PBE0-D3(BJ)//ωB97X-D3(BJ) run on dissociative electron capture by gaseous BeF2 to give BeF⁻ and atomic fluorine (remark: not checked against measurements) finished: thermochemical onset at 0 K = 5.94 eV
PBE0-D3(BJ)//ωB97X-D3(BJ) run on gas-phase ion-pair formation e⁻ + GeMe3(OiPr) → GeMe3⁻ + OiPr⁺ (rearranged) + e⁻ (remark: not checked against measurements) finished: thermochemical onset at 0 K = 8.42 eV
r2SCAN-D4//ωB97X-D3(BJ) run on electron-induced heterolytic cleavage GeH2(NH2) → GeH(NH2)⁺ + H⁻ in the gas phase (remark: not checked against measurements) finished: thermochemical onset at 0 K = 9.76 eV
ωB97M-V//ωB97X-D3(BJ) run on gas-phase dissociative ionization e⁻ + TiCl4(SMe2) → TiCl3(SMe2) + Cl⁺ + 2 e⁻ (remark: not checked against measurements) finished: thermochemical onset at 0 K = 15.99 eV
CCSD(T)//ωB97X-D3(BJ) run on gas-phase ion-pair formation e⁻ + GeCl2(OMe) → GeCl(OMe)⁺ + Cl⁻ + e⁻ (remark: not checked against measurements) finished: thermochemical onset at 0 K = 7.98 eV
ωB97M-V//ωB97X-D3(BJ) run on ionizing electron–Pt(CO)3 collision producing Pt(CO)2 + CO⁺ + 2e in the gas phase (remark: not checked against measurements) finished: thermochemical onset at 0 K = 15.13 eV
CCSD(T)//ωB97X-D3(BJ) run on the gas-phase ion-pair formation e⁻ + MnH2 → MnH⁺ + H⁻ + e⁻ (remark: not checked against measurements) finished: thermochemical onset at 0 K = 9.32 eV
r2SCAN-D4//ωB97X-D3(BJ) run on the gas-phase dissociative ionization e⁻ + W(CO)3(N2) → W(CO)3 + N2⁺ + 2 e⁻ (remark: not checked against measurements) finished: thermochemical onset at 0 K = 16.81 eV
ωB97M-V//ωB97X-D3(BJ) run on the gas-phase dissociative ionization e⁻ + BHI → BI + H⁺ + 2 e⁻ (remark: not checked against measurements) finished: thermochemical onset at 0 K = 16.30 eV
B2GP-PLYP-D3(BJ)//ωB97X-D3(BJ) run on gas-phase negative ion formation via e⁻ + SnCl2(OH2) → SnCl(OH2) + Cl⁻ (remark: not checked against measurements) finished: thermochemical onset at 0 K = 0.63 eV
PBE0-D3(BJ)//ωB97X-D3(BJ) run on gas-phase dissociative ionization e⁻ + AlMe3(thf) → AlMe3 + THF⁺ + 2 e⁻, thf: tetrahydrofuran (remark: not checked against measurements) finished: thermochemical onset at 0 K = 9.98 eV
B2GP-PLYP-D3(BJ)//ωB97X-D3(BJ) run on the gas-phase dissociative electron attachment e⁻ + HfCl3(NMe2) → HfCl2(NMe2)⁻ + Cl (remark: not checked against measurements) finished: thermochemical onset at 0 K = 4.49 eV